Simulation summary

r²SCAN+rVV10 predicts that Cl substituting for Al at the coincidence interface of Al3Sc(111) with two sheets of graphene (0.87 nm² per solute atom, 3:16 coincidence of surface unit cells, 30° in-plane rotation, strain in graphene of 1.8% and 1.8%) (remark: not checked against measurements; an idealized interface, with no sites tried inside the graphene) has a free-surface segregation energy from a substitutional site in bulk Al3Sc (negative if bound), solute on the Al3Sc fracture surface of -3.24 eV.
PBE0-D3(BJ)/SMD//B3LYP-D4 gives Si–N bond cleavage in the silicon nitride cluster model Si(NH2)2F-NHSiH3 by HF with HCl in aqueous solution (1 M pre-complexed etchant, +3 explicit H2O, associative route) (remark: this method missed its lab check) a free energy of the pre-reaction complex with respect to the isolated reactants at 25 °C of -19.2 kJ mol⁻¹, a first transition-state free energy with respect to infinitely separated reactants (silicon–fluorine bond formation and hydrogen transfer, 25 °C) of -7.9 kJ mol⁻¹, a ΔG for forming the first intermediate, an adduct, from the separate reactants at 25 °C of -62.5 kJ mol⁻¹, a G_rel of the 2nd TS (H transfer, 25 °C, reference: reactants at infinite separation) of -46.7 kJ mol⁻¹, a Gibbs free energy change from the separated reactants to the second intermediate, an adduct, at 25 °C of -65.4 kJ mol⁻¹ and a relative Gibbs energy of the third transition state (Si-O bond formation, 25 °C, separated reactants = 0) of -44.8 kJ mol⁻¹.
transition-state theory on optB88-vdW//r²SCAN+rVV10 gives the reaction O-H* + Hf(MeCp)2Me(OMe) → O-Hf(MeCp)2(OMe)* + CH4 (Hf(MeCp)2Me(OMe) = methoxo(methyl)bis(methylcyclopentadienyl)hafnium) on a-MoO3 with 4.1 OH/nm² (Mo native oxide model) (in-plane cell area 1.46 nm², pressure of the gas 10 Pa) (remark: r2SCAN+rVV10 missed its lab check on sticking probabilities; a lower, reacted state exists; an electron probably moves on adsorption; an upper limit; from a constrained structure, not a true saddle; one patch of a glass that a learned potential made; with estimated vibrations) a lg(r_net / s⁻¹) per site, competing pathways excluded, T = 150 °C of 1.5, a lg(r_net / s⁻¹) per site, competing pathways excluded, T = 250 °C of 0.6, a lg(r_net / s⁻¹) per site, competing pathways excluded, T = 350 °C of -0.1 and a lg(r_net / s⁻¹) per site, competing pathways excluded, T = 450 °C of -0.7.
RPBE//rev-vdW-DF2 gives the reaction TiF* + H* → Ti* + HF* on Al-terminated Al3Ti(110) (remark: a lower minimum lies just before the saddle) a reaction barrier referenced to the separately adsorbed reactants of 2.21 eV.
ωB97M-V//r²SCAN+rVV10 predicts that the reaction Zr(NH2)4* → Zr vacancy + Zr(NH2)4(g) at a top Zr atom (originally bonded to 6 F) on (100) face of β-ZrF4 (surface unit cell of 1.54 nm²) (remark: not checked against measurements; a state may be metastable) has an etch product desorption energy of 4.64 eV.
CCSD(T)//ωB97X-D3(BJ) predicts that gaseous SeMe(vinyl) (name: methyl(vinyl)selenium) (remark: not checked against measurements; the ion is at best metastable) has an adiabatic electron affinity (anion is a weakly bound complex of fragments) of -0.39 eV and a vertical electron detachment energy of the weakly bound anionic fragment complex of 2.22 eV.
rev-vdW-DF2 with HSE06 band edges predicts that a carbon-for-lead substitution in macedonite (PTO) (μi = μi(pure element) for every species) (remark: not checked against measurements) has a defect formation energy with EF halfway between the VBM and CBM of 2.72 eV and a thermodynamically stable charge state at EF = E_VBM + Eg/2 of 2 e.
ωB97M-V//ωB97X-D3(BJ) gives gas-phase negative ion formation via e⁻ + MoBr2(CO)3 → MoBr(CO)3⁻ + Br (remark: not checked against measurements; a ground state's spin is unsure) a reaction threshold energy from thermochemistry at 0 K of -0.78 eV.
PBEsol on rescaled r²SCAN geometries predicts that an unsupported 0.72-nm-thick nanosheet with (100) faces, made of nickel monoaluminide (Pm-3m) (thickness 5 atomic layers, two Al-terminated surfaces, plus an ordered top-side F adlayer, areal density 6.1 at./nm², T = 300 K, I ∥ [010]) (remark: not checked against measurements) has a ballistic Landauer conductance per unit width at μ − EF = -0.2 eV of 8.96 G₀/nm, a ballistic Landauer conductance per unit width at μ − EF = -0.1 eV of 7.82 G₀/nm, a ballistic Landauer conductance per unit width at μ − EF = +0.1 eV of 8.72 G₀/nm and a ballistic Landauer conductance per unit width at μ − EF = +0.2 eV of 8.88 G₀/nm.
transition-state theory on rev-vdW-DF2//r²SCAN+rVV10 gives the etch step CH3F(g) → CH3 (on 3 Cu) + F (on 3 Cu) (CH3F breaking its C-F bond) on clean Cu(111) surface (surface unit cell of 0.88 nm²) (remark: not checked against measurements) a log10 of the reaction rate per free site (s⁻¹) from the gas at 1 Torr and 25 °C of -15.3, a log10 of the reaction rate per free site (s⁻¹) from the gas at 1 Torr and 250 °C of -7.0, a log10 of the reaction rate per free site (s⁻¹) from the gas at 1 Torr and 600 °C of -2.2 and a log10 of the surface reaction rate constant in s⁻¹ at 25 °C, from the adsorbed state of -7.5.
HSE06-D3(BJ)//r²SCAN+rVV10 predicts that the reaction In* + F* + Sn(acac)2(g) → In(acac)* + SnF(acac)(g) at a top In atom (originally bonded to 6 F) on (01-12) InF3 (surface unit cell of 1.17 nm²) (remark: not checked against measurements) has a ligand-uptake reaction energy of -0.64 eV.
r²SCAN + SOC + Boltzmann transport with a constant relaxation time gives Li3Zn2Sn4 (P63/mmc) (structure optimized with r2SCAN) (remark: the same calculation in r2SCAN missed its lab check on Hall coefficients for a constant mean free path) a weak-field ordinary Hall coefficient at 295 K with the magnetic field along the a axis of 16.2 ×10⁻¹⁰ m³/C, an ordinary Hall coefficient R0 in the low-field limit (T = 295 K, H ∥ c, negative for electrons) of 12.3 ×10⁻¹⁰ m³/C and an ordinary ⟨RH⟩ (295 K, B → 0, orientation average) of 14.9 ×10⁻¹⁰ m³/C.
ωB97M-V//ωB97X-D3(BJ) predicts that gaseous CoF4 (name: cobalt tetrafluoride) has a spin degeneracy of the electronic ground state of 6.
rev-vdW-DF2 predicts that Ta(NMe2)5 adsorbed on Mo(110), with half a layer of O in threefold hollows (2×1) (not dissociated, surface concentration 0.89E14 cm-2) (remark: not checked against measurements; at best metastable, as a reacted form is lower in r2SCAN+rVV10) has an adsorption energy (negative if bound) of -1.21 eV.
PBEsol on HSE06 geometries predicts that a complex of a zinc monovacancy and a silicon-for-gallium substitution in IGZO (P2/m) (Ga and Zn ordered in rows, charge 0, spin 1/2, about C1 symmetry, nucleus: In with 6 O at 2.10 to 2.28 Å, 4.59 Å from the atom with the most spin) (remark: this charge is never the stable one) has a quadrupolar coupling constant CQ of ¹¹⁵In of 215 MHz and an atomic spin population (Voronoi partitioning) of 0.000 electrons.
r²SCAN-D4//ωB97X-D3(BJ) gives RhH(PF3) → Rh(PF3) + H (gas phase) (remark: not checked against measurements) a bond strength (BDE, 0 K) of 2.88 eV.